DFT results

compound  symmetry  theory  remark  magnetic moment per atom [Bohr magnetons per atom]
Ti2Ru  I4/mmm  r2SCAN meta-GGA  -  0.00
LuYO2(O2)  Cm  r2SCAN meta-GGA  -  0.00
SrWN₃  P2₁/c  r2SCAN meta-GGA  -  0.00
HfZrCu₂Ga₂  Pmc2₁  r2SCAN meta-GGA  the magnetic order is undecided  0.08
Pb4Bi2Se7  R-3m  r2SCAN meta-GGA  -  0.00
MnFe4Ga  P3m1  r2SCAN meta-GGA  -  2.14
BiAsTeSe₂  R3m  vdW-DF3-opt2  -  0.00
Ba2Ag5Sn3  P4mm  r²SCAN+rVV10  -  0.00
Sr₃Pb₂Bi₂Te₂S₆  P-3m1  r²SCAN+rVV10  -  0.00
Lu2ReIr3  P63/mmc  r2SCAN meta-GGA  -  0.00
CaPtIn5  P4/mmm  r2SCAN meta-GGA  -  0.00
InSn₂Sb  I-42d  r²SCAN+rVV10  -  0.00
U₂Ir₃Al  R-3m  r2SCAN meta-GGA  -  0.59
TaNb₂C₃  C2/m  r2SCAN meta-GGA  -  0.00
beta-PbO  Pbcm  HSE06+D3  -  0.00
Sr₂PdSn₆  Cmce  r2SCAN meta-GGA  -  0.00